Calculated properties

compound; symmetry; measured; functional; bulk elastic modulus [GPa]
NaSnPO5; C2/c; -; SevenNet-0+D3(BJ) (machine-learned potential); 86
Ni; -; bulk modulus 186 GPa (isothermal); LDA; 260